| Formula | Symmetry | System | Theory | Remark | Highest zone-center phonon frequency [cm⁻¹] |
|---|---|---|---|---|---|
| Ta<sub>3</sub>VSe<sub>10</sub> | P-4, tetragonal | - | PET-MAD-S 1.6 (machine-learned potential) | without LO-TO splitting | 349 |
| BaHgF4 | R-3m | - | PET-MAD-S 1.6 (machine-learned potential) | without LO-TO splitting | 313 |
| MgBeO<sub>2</sub> | P3m1, trigonal | - | DFT (PBEsol) | without LO-TO splitting | 842 |
| Zn<sub>2</sub>NBr | - | freestanding sheet, biaxial strain ε<sub>∥</sub> = -1% | DFT-LDA | without LO-TO splitting | 642 |